With DFT-r2SCAN, we obtain for ZnAu3Ag4 [P4/mmm] a ΔHf of -0.08 eV/atom.
Calculations on InSb-I with r2SCAN+rVV10 yield a ΔHf of -0.20 eV/atom. When it is measured, the formation enthalpy is -30.5 kJ/mol, or -0.158 eV/atom (298.15 K).
With r2SCAN+rVV10, we obtain for InGa2Se4 [Cc] a ΔHf of -0.65 eV/atom.
With DFT-r2SCAN, we obtain for Ag3Ge15O26 [Pm] a ΔHf of -1.56 eV/atom.
With rev-vdW-DF2, we obtain for CaHf2O2N2 [R-3m] a ΔHf of -2.59 eV/atom.
Calculations on Ga3Co2La3O12 [Ia-3d] with DFT-r2SCAN yield a ΔHf of -2.50 eV/atom.
Calculations on Si2B6As [Ccce] with r2SCAN+rVV10 yield a ΔHf of -0.13 eV/atom.
With r2SCAN+U+rVV10, we obtain for Fe4K3CsSi4O16 [P2_1] a ΔHf of -2.42 eV/atom.
With DFT-r2SCAN, we obtain for Al3MgCu12S15Cl [R3m] a ΔHf of -0.64 eV/atom.
Calculations on Sn4Cu2Fe6Ho3 [P6_3mc] with DFT-PBEsol yield a ΔHf of -0.23 eV/atom.
Calculations on LaB2C2 [P4/mbm] with DFT-r2SCAN yield a ΔHf of -0.53 eV/atom.
With r2SCAN+U, we obtain for CsCoMn2O6 [P63/mcm] a ΔHf of -1.81 eV/atom.
Calculations on LaTa7O19 [Pm] with DFT-HSE06 yield a ΔHf of -3.03 eV/atom.
Calculations on fluorite CdF2 [Fm-3m] with DFT-r2SCAN yield a ΔHf of -2.50 eV/atom. In experiments on it, the formation enthalpy is -689.7 kJ/mol, or -2.383 eV/atom (fluorite (C1), 298 K).
With DFT-r2SCAN, we obtain for ZnBe2Pt2 [Immm] (no spin) a ΔHf of -0.58 eV/atom.
With DFT-r2SCAN, we obtain for MgZn2O3 [R3m] a ΔHf of -2.04 eV/atom.
Calculations on PdO2 [Pbcn] with r2SCAN+rVV10 yield a ΔHf of -0.48 eV/atom.
Calculations on Al3GaNb4Ta2 [Immm] with r2SCAN+rVV10 yield a ΔHf of -0.37 eV/atom.
Calculations on Fe16MnTi7Si8 [R3m] with DFT-r2SCAN yield a ΔHf of -0.46 eV/atom.
With DFT-r2SCAN, we obtain for NbHf3N4 [Pm-3m] a ΔHf of -1.72 eV/atom.
Calculations on TiWGe2Si2 [F222] with DFT-r2SCAN yield a ΔHf of -0.22 eV/atom.
With DFT-r2SCAN, we obtain for Ir2B [P4_2/mnm] a ΔHf of 0.13 eV/atom.
Calculations on Cd4SiAs4 [P2_1] with r2SCAN+rVV10 yield a ΔHf of -0.14 eV/atom.
Calculations on CuGe3Si [R-3m] with DFT-r2SCAN yield a ΔHf of 0.01 eV/atom.